DFT results

We ran r2SCAN+SOC on V5In (Cmmm, orthorhombic) and found that its density of electronic states g(E) within roughly 0.2 eV on either side of the Fermi level is 0.749 states/eV per atom.